r2SCAN+rVV10 run on InN(0001̄)-(2×2)-In_ad, clean surface, reaction In(CH3)3(g) → In(CH3)2* + CH3* (dissociative adsorption; In(CH3)2 goes to the N rest atom and CH3 to the In adatom) at an adatom and the nearest rest atom (bare In and bare N), surface supercell of 1.30 nm² finished: product-state bond length of the newly formed In–N bond = 2.10 angstrom, product-state bond length of the newly formed C–In bond = 2.16 angstrom